Computed values

When a polar o-phase (Pca21) HfO2 (001) film with 4 layers of metal ions and vacuum on both sides (polar axis along c, 1×2 supercell, 1 O²⁻ transferred from the negative to the positive surface per 52 Å²) is calculated with r2SCAN+rVV10 (remark: not checked against measurements; it may have no barrier to the lower form; only metastable), the average M–O_2c bond length on the positive polar face is 1.98 Å, the avg. Bader charge of O (CN = 2, +P surface) is -1.26 e, the average M–O_3c bond length on the positive polar face is 2.06 Å, the avg. Bader charge of O (CN = 3, +P surface) is -1.27 e, the average M–O_4c bond length on the positive polar face is 2.23 Å and the avg. Bader charge of O (CN = 4, +P surface) is -1.37 e. When a nonpolar o-phase (Pbcn) Hf0.5Zr0.5O2 (011) film with 8 layers of metal ions and vacuum on both sides (cations ordered in alternating Hf and Zr planes, 3 H2O added to each face of the 38 Å² surface cell, Miller indices for a 4.9 × 5.7 × 5.2 Å cell) is calculated with r2SCAN+rVV10 (remark: not checked against measurements; sensitive to the arrangement of H), the avg. O bond length (O CN = 2, lower-E_vac side) is 1.98 Å, the ⟨q_Bader⟩ of O bound to 2 cations at the lower-E_vac surface is -1.28 e, the avg. O bond length (O CN = 3, lower-E_vac side) is 2.12 Å, the ⟨q_Bader⟩ of O bound to 3 cations at the lower-E_vac surface is -1.33 e, the avg. bond length of OH bound to 1 cation (lower-E_vac face) is 2.09 Å and the avg. Bader charge of 1-fold cation-coordinated OH on the slab face with lower E_vac is -0.70 e. When a Pbcn SnO2 (110) slab model (α-PbO2 prototype, 2 cation layers, no substrate) (indexed with a = 4.7 Å, b = 5.7 Å, c = 5.2 Å, no adsorbates) is calculated with r2SCAN+rVV10 (remark: not checked against measurements), the mean d(M–O_2c) at the surface is 1.98 Å, the mean QTAIM charge of surface O with 2 nearest-neighbour cations is -1.19 e, the mean d(M–O_3c) at the surface is 2.06 Å and the mean QTAIM charge of surface O with 3 nearest-neighbour cations is -1.27 e.